Calculated properties

Compound, Space group, Case, Method, Remark, Result
amorphous InGaZnO_x (In/Ga/Zn molar ratio 1/3/2), -, "O atom (bonded to 3 In and 1 Ga; to 2 In and 1 Ga without the defect; 2.87 Å from the defect) at interstitial H (charge +1; as a hydroxyl; nearest metals Zn at 2.2 Å, Zn at 2.4 Å, In at 2.6 Å, Zn at 2.6 Å and Ga at 2.9 Å)", LAK on r2SCAN geometries, such values missed their lab check; a learned potential made the glass, quadrupole coupling C_Q of ¹⁷O -3.06 MHz
Pt, #225, "In on Pt's site at the 1/2⟨110⟩ 60° dislocation, b = 1/2⟨110⟩, line direction ⟨110⟩, slip plane (111), defect spacing of 8.3 Å along the line", RPBE on PBEsol geometries, the same calculation in r2SCAN missed its lab check in other metals, binding energy to the dislocation (positive if they attract) 0.39 eV
HfSiO4, #141, "B_{Si} defect, μ_tot(q = +1) = 2 μB, μ_tot(q = 0) = 1 μB", HSE06, "the same atoms are lower as another defect; from an extrapolated curve; such barriers missed their lab check, and real ones can be far lower", classical capture barrier from the configuration-coordinate curves (hole capture at charge 0) 0.05 eV; Marcus capture barrier (hole capture at charge 0) 0.05 eV
"F-bearing fluorinated hexagonal La2O3(0001), restructured, after 1.7 HF/nm² have adsorbed", -, "removal of one surface atom as LaF3(g), surface unit cell of 1.20 nm²", RPBE//r2SCAN+rVV10, "not checked against measurements; a rebuilt layer, which a real surface needn't reach; an upper bound", "removal energy (at the easiest site found, with any ligands taken from the surface) 3.00 eV"
zinc-blende GeSi, F-43m, "interstitial W, ordered model, neutral", PBEsol (partly with r2SCAN force constants) + T-matrix, "not checked against measurements; from a small supercell, whose images affect the defect strongly; the real, disordered material conducts heat much less well; the force constants are rough", "lowest resonant phonon-scattering frequency (sharp or broad, from the scattering phase shifts) 4.2 THz"
reaction of Sn(NH2)2Cl2 with NH3 to form Sn(NH2)3Cl and HCl in the gas phase, -, -, collision-limit rate theory on PW6B95-D3(BJ)//ωB97X-D3(BJ), "the same calculation in ωB97M-V missed its lab check on rates; no saddle was found, and the real rate may be far lower", "log10 of an upper bound on the rate constant in cm³ molecule⁻¹ s⁻¹ (100 °C, high-pressure limit) -21.5; log10 of an upper bound on the rate constant in cm³ molecule⁻¹ s⁻¹ (200 °C, high-pressure limit) -18.9; log10 of an upper bound on the rate constant in cm³ molecule⁻¹ s⁻¹ (300 °C, high-pressure limit) -17.2; log10 of an upper bound on the rate constant in cm³ molecule⁻¹ s⁻¹ (400 °C, high-pressure limit) -16.0"
amorphous Ga2O3, -, "one Ar atom, at one cell's lowest site, centred 2.26 Å from the nearest atom of the undisturbed glass, closest contact Ar to O 2.68 Å", PBE0-D3(BJ) on r2SCAN+rVV10 geometries, not checked against measurements; a learned potential made the glass; bonds of the glass change, "solution energy (from the free gas, negative if bound) 1.09 eV"
P on Zr's site in amorphous ZrB2, -, mean over sites, RPBE on r2SCAN geometries, not checked against measurements; a learned potential made the glass; some hops end in hardly any well; sites were chosen for an easy hop of the host's atom, barrier to hop into a neighbouring Zr vacancy 0.48 eV
"aqueous conversion of [Ni(H2PO4)3(H2O)3]⁻ (octahedral, triplet, ligand bound by 3 phosphoryl O, protonated at phosphoryl O ×6) to [Ni(H2PO4)3(H2O)2]⁻ (octahedral, triplet, ligand bound by 4 phosphoryl O, protonated at phosphoryl O ×6)", -, "balanced by liquid water; ligand, in any protonation state: phosphate", ωB97M-V/SMD//B3LYP-D4 with no outer waters, not checked against measurements, standard Gibbs energy change at 25 °C 15.9 kJ/mol
α-cristobalite SiO2(101) with 2.4 OSiMe3 and 2.4 OH per nm², -, "C atom (in a molecule with no bond to the surface; bonded to 3 H and N; one of 2 alike) of intact adsorbed 1,3-dimethylimidazol-2-ylidene, coverage 0.61 per nm²", r2SCAN ΔSCF on r2SCAN+rVV10 geometries, not checked against measurements; one of several forms of this termination, core-level C 1s binding-energy shift (relative to C bonded to 3 H and N in gaseous IMe) -0.56 eV; initial-state part of the C 1s shift (relative to C bonded to 3 H and N in gaseous IMe) 0.40 eV; final-state (screening) part of the C 1s shift (relative to C bonded to 3 H and N in gaseous IMe) -0.96 eV
the reaction SiBr3CH3* → SiBr3* + CH3* on Sc/Si-terminated ScSi(010) (axes c < a < b), -, -, optB88-vdW//rev-vdW-DF2, "the same calculation in rev-vdW-DF2 missed its lab check; it probably has a faster way to split; only an estimate, as no saddle converged; a reactant or product has no intact minimum", energy of the transition state relative to the gas-phase reactant -1.73 eV
bond scission in CoH(PF3)4* yielding Co(PF3)4* + H* on Si-terminated CoSi2(111) after adsorption of an additional 16.1 Si atoms nm⁻², -, 1.49 nm² surface supercell, harmonic transition-state theory on RPBE//rev-vdW-DF2, "no saddle, and the path may rise further; may be too fast, as any rise to the separated fragments isn't counted; the reactant is unbound in this method, so this means little", log10 of the forward rate constant in s⁻¹ (200 °C) 7.9; log10 of the forward rate constant in s⁻¹ (300 °C) 8.8; log10 of the forward rate constant in s⁻¹ (400 °C) 9.5